Simulation summary

Compound, System, Method, Remark, Result
O interstitial near the interfaces of HfO2 on SiO2 on Si(001), "2.7 Å into the amorphous SiO2 from interface 2, the first interface of SiO2 with HfO2, bonded to 2 Si at charge -1, bonded to 2 Si at charge -2, Fermi level at the VBM of Si, against O2 molecules", HISS, one site in one model; its rebonding leaves an atom further out short of a bond; not converged with the cell's size; not checked against measurements, ΔH_f (q = -1) -2.63 eV; ΔH_f (q = -2) -1.44 eV
Rh(C2H4)Cp adsorbed on Rh(100), -, optB88-vdW//rev-vdW-DF2, "the same calculation in rev-vdW-DF2 missed its lab check; a bond is so stretched that an adsorbate may be little more than its pieces; a pose with a barely broken bond is lower; some starts fell apart, so it may be short-lived", formation energy referenced to solid Rh and gas-phase CH4 and H2 5.20 eV
HfH(NH2)Cl on the Hf/N-terminated (100) surface of HfN, -, r2SCAN+rVV10//rev-vdW-DF2, the same calculation in rev-vdW-DF2 missed its lab check, "formation energy ΔE_f with respect to solid hafnium and gaseous HCl, NH3 and H2 -4.63 eV"
SiH3SiH2SiH2 adsorbed on Co/Si-terminated CoSi(100) precovered with 13.7 Si per nm², 1.17 nm² cell, RPBE//rev-vdW-DF2, the same calculation in rev-vdW-DF2 missed its lab check on clean surfaces, formation energy relative to SiH4(g) and H2(g) -0.26 eV
CH3C(CH3)NCH adsorbed on the (010) surface of NiSi with mixed Ni/Si termination (lattice parameters b < a < c), -, r2SCAN+rVV10//rev-vdW-DF2, the same calculation in rev-vdW-DF2 missed its lab check, "formation energy referenced to gas-phase CH4, NH3 and H2 3.12 eV"
Ge on Si's site near the interface of SiO2 on Si0.75Ge0.25(110) strained to Si, "2.0 Å into the amorphous SiO2 from interface 1, at a site bonded to 4 O, Fermi level at the VBM of Si0.75Ge0.25, against Ge and Si", HISS, one site in one model; not checked against measurements, ΔH_f (q = 0) 3.70 eV
CH2CH2OH* on Mo(110) at an acac precoverage of 2.3 nm⁻², "1.75 nm² cell, acac: acetylacetonate", r2SCAN+rVV10//rev-vdW-DF2, the same calculation in rev-vdW-DF2 missed its lab check on clean surfaces; the layer has a lower arrangement that the search missed, "formation energy referenced to gas-phase CH4, H2O and H2 1.26 eV"
atomic N adsorbed on Ru(0001) precovered with 9.8 CO per nm², 1.02 nm² cell, optB88-vdW//rev-vdW-DF2, the same calculation in rev-vdW-DF2 missed its lab check on clean surfaces, formation energy relative to NH3(g) and H2(g) 0.17 eV; weakening of adsorption relative to the clean surface (positive if weaker) 0.55 eV